SCAN run on BiSbS3, sheet, +1.5% biaxial strain in its plane (remark: doubtful) finished: EA = 5.4 eV